First-principles data

At the GGA-PBEsol level, a neutral vanadium-on-molybdenum antisite in VMoMn4 intermetallic (No. 216) (24 atoms per supercell) shows a density of states within about 0.4 eV of the Fermi level of 1.444 states/eV per atom.